Calculated properties

## monoclinic TiV₃O₈ (Pm, #6), sheared by +3.6% between the [100] and [010] axes
HSEsol results
largest spin moment on one atom: 1.051 μB